Compound; System; Theory; Remark; E_ads of the unreacted molecule (negative = bound) [eV]
adsorbate-free Si(001)-(2×1); "reaction NH3(g) → NH2* + H* (dissociative adsorption; NH2 goes to the Si atom and H to the Ge atom) at neighbouring atoms of two dimers in one row (bare Si and bare Ge), 2.36 nm² cell"; RPBE//r2SCAN+rVV10; "not checked against measurements; the adsorbed state is at another site"; -1.10